Simulation summary

We ran r2SCAN+rVV10 on a shorted capacitor of polar (Pca21) Hf0.5Zr0.5O2 (001) between O-ended RuO2(100) electrodes (8 cation planes thick, ordered alloy, rutile RuO2 strained to fit the film, abrupt single-domain model, polarization counted from cubic fluorite, with 1/2 H added for each outermost cation at its top interface, polarized away from the top interface, at the interface that the polarization points toward) (remark: not checked against measurements; the film reconstructed here) and found that its number of contacts per unit area between film O and electrode Ru atoms is 7.6 per nm², its shortest distance from a film oxygen atom to an electrode ruthenium atom is 1.86 Å, its ⟨d⟩ of O(film)–Ru(electrode) contacts is 2.02 Å, its number of contacts per unit area between film Hf and electrode O atoms is 5.0 per nm², its shortest distance from a film hafnium atom to an electrode oxygen atom is 2.03 Å and its ⟨d⟩ of Hf(film)–O(electrode) contacts is 2.09 Å.
When a (100) slab of the tetragonal P42/nmc polymorph of ZrO2 between short-circuited Ru(0001) capacitor plates (8 cation planes thick, clamped to the polar phase's lattice, pseudocubic indices, fourfold axis in the plane along the polar phase's long axis, hcp Ru strained to fit the film, abrupt single-domain model, at the wider of its two interfaces) is calculated with r2SCAN+rVV10 (remark: not checked against measurements; the electrode is strained by up to 5.5%; the film's middle turned polar; the film reconstructed here), the number of contacts per unit area between film O and electrode Ru atoms is 8.8 per nm², the shortest distance from a film oxygen atom to an electrode ruthenium atom is 1.99 Å, the ⟨d⟩ of O(film)–Ru(electrode) contacts is 2.10 Å, the number of contacts per unit area between film Zr and electrode Ru atoms is 27.5 per nm², the shortest distance from a film zirconium atom to an electrode ruthenium atom is 2.78 Å and the ⟨d⟩ of Zr(film)–Ru(electrode) contacts is 3.48 Å.